Simulation summary

Mg2IrSn2 in I41/amd by DFT (r2SCAN) => calculated VBM–CBM gap 0.00 eV
monoclinic NaPa3O8 in C2/m, no. 12 by DFT (r2SCAN) => electronic dielectric constant 5.22
tetragonal lithium orthoantimonate (Li3SbO4) in I4/mmm, no. 139 by DFT (r2SCAN) => magnetization M 0.00 μB per atom
α-manganese tetrafluoride by r²SCAN+U => shear modulus μ 19 GPa, Young's modulus of elasticity 47 GPa
RaPoO3 in Imma by r²SCAN+rVV10 => magnetization M 0.00 μB per atom
orthorhombic CsBi2CuS4 in Cmc2_1, no. 36 by r²SCAN+rVV10 => electron DOS mass 0.80 m₀, lightest principal electron mass 0.17 m₀, electron effective mass in the heaviest direction 4.35 m₀, interband spacing to the next-higher band at the electron band edge 0.03 eV, DOS effective mass m_d* for holes 2.90 m₀, hole effective mass in the lightest direction 0.97 m₀
tetragonal LiLaO2 in P4/nmm, no. 129 by r²SCAN+rVV10 => crystallographic density D_x 4.27 g/cm^3, cohesive energy E_c 5.73 eV per atom
monoclinic bismuth monochloride (BiCl) in C2/m, no. 12 by DFT (r2SCAN) => volume 33.2 Å^3/atom
tetragonal Na3RhSi in P4/mmm, no. 123 by DFT (r2SCAN) => crystallographic density D_x 2.50 g/cm^3, energy relative to competing phases 7 meV atom⁻¹, cohesive energy E_c 3.02 eV per atom, Fermi-level density of states 0.36 per eV per atom
cubic Ni2CuAl in Fm-3m, no. 225 by DFT (r2SCAN) => current spin polarization P (majority minus minority) 32 %, minimum plasma frequency over all directions 6.38 eV, maximum plasma frequency over all directions 6.38 eV, average ρλ product 8.0 10⁻¹⁶ Ω m², resistivity times electron mean free path along the axis where the product is smallest 8.0 10⁻¹⁶ Ω m², ρ × λ (worst-case axis) 8.0 10⁻¹⁶ Ω m²
cubic YMgPd2 in Fm-3m, no. 225, wavelength: 633, thickness: 10 by PBEsol, for the best-conducting or the mean polarisation => first plasmon energy E_p (best-conducting or mean polarisation) 11.95 eV
LiCa2BC2 in P42/mnm by DFT (r2SCAN) => magnetization M 0.00 μB per atom
monoclinic NaLaGeS4 in P2_1/m, no. 11 by DFT (r2SCAN) => volume 24.6 Å^3/atom
tetragonal KCuMnSe2 in I-4m2, no. 119 by r²SCAN+rVV10 => average electron effective mass 0.35 m₀
tetragonal SbCl4F in I-4, no. 82 by r²SCAN+rVV10 => energy relative to competing phases 0 meV atom⁻¹
monoclinic sulfur trioxide (SO3) in P2_1/c, no. 14 by r²SCAN+D4 => wavenumber of the softest optical phonon 48 1/cm, maximum zone-center phonon frequency with LO-TO splitting 1535 1/cm, total hyperbolic bandwidth 480 1/cm, lowest polar phonon frequency 323 1/cm
trigonal Li2Ti4N5 in P-3m1, no. 164 by DFT (r2SCAN) => logarithmic moment ω_log of the Eliashberg spectral function at the r2SCAN level 26.5 meV, defect-free London length λ_L with the r2SCAN functional 65 nm, ξ_0 (clean limit, r2SCAN) 18 nm, relative width of the superconducting gap distribution on the Fermi surface (r2SCAN functional) 23 %, λ⟨ω²⟩ (r2SCAN) 1236 meV², J_d (clean limit) 134 MA/cm²
monoclinic niobium diarsenide (NbAs2) in C2/m, no. 12 by DFT (r2SCAN) => crystallographic density D_x 7.38 g/cm^3, energy relative to competing phases -80 meV atom⁻¹, cohesive energy E_c 4.67 eV per atom, Fermi-level density of states 0.07 per eV per atom; vs lab value: density = 7.41 g/cm³ (monoclinic)
orthorhombic Na2PtS2 in Immm, no. 71 by r²SCAN, of the electrons alone, at long wavelengths => optical anisotropy Δn 0.928, n 2.419
monoclinic SrYInTe3 in C2/m, no. 12 by a calculation of effective masses (r²SCAN on HSE06's structure, without spin-orbit coupling) => lightest principal electron mass 0.24 m₀, electron effective mass in the heaviest direction 1.95 m₀, electron DOS mass 0.72 m₀, interband spacing to the next-higher band at the electron band edge 0.77 eV, smallest splitting between the lowest and next conduction bands near the conduction band minimum 0.42 eV, direction-averaged hole mass 0.36 m₀
orthorhombic sodium tetrafluoroberyllate (Na2BeF4) in Pnma, no. 62 by r²SCAN, of the electrons alone, at long wavelengths => optical anisotropy Δn 0.003, n 1.341
monoclinic NaNbO2(OH)2 in Pc, no. 7 by DFT (PBEsol) => formation enthalpy -1.95 eV per atom
2H-WSeS in P63mc by optB86b-vdW => magnetization M 0.00 μB per atom
monoclinic K2Zn2AlAs3 in Pm, no. 6 by DFT (r2SCAN) => formation enthalpy -0.62 eV per atom